gas-phase reaction SeCl2 + H2O → SeCl(OH) + HCl; transition-state theory on CCSD(T)//PBE0-D3(BJ) (remark: not checked against measurements; the barrier from the reactants' complex may be much higher); log10(k′/s⁻¹), with k′ the pseudo-first-order rate constant at 100 Pa co-reactant and 200 °C -8.0; log10(k′/s⁻¹), with k′ the pseudo-first-order rate constant at 100 Pa co-reactant and 300 °C -6.2; log10(k′/s⁻¹), with k′ the pseudo-first-order rate constant at 100 Pa co-reactant and 400 °C -4.9
gas-phase reaction SiPh(OMe)3 + NH3 → Si(NH2)(OMe)3 + C6H6; transition-state theory on PBE0-D3(BJ) (remark: not checked against measurements; the barrier from the reactants' complex may be much higher); log10(k′/s⁻¹), with k′ the pseudo-first-order rate constant at 100 Pa co-reactant and 200 °C -17.9; log10(k′/s⁻¹), with k′ the pseudo-first-order rate constant at 100 Pa co-reactant and 300 °C -14.4; log10(k′/s⁻¹), with k′ the pseudo-first-order rate constant at 100 Pa co-reactant and 400 °C -11.9